a-InGaZnO₄ (low density, 4.75 g/cc), O atom (bonded to 2 In and 2 Zn; 2.59 Å from the defect) at an O vacancy (charge 0; the missing O was bonded to 1 In and 3 Zn; nearest metals Zn at 1.6 Å, In at 1.6 Å, Zn at 2.3 Å, Zn at 3.0 Å and Zn at 3.1 Å); HSE06 on r2SCAN geometries (remark: such values missed their lab check; a learned potential made the glass; includes a lasting rearrangement of the glass); ¹⁷O C_Q: 1.31 MHz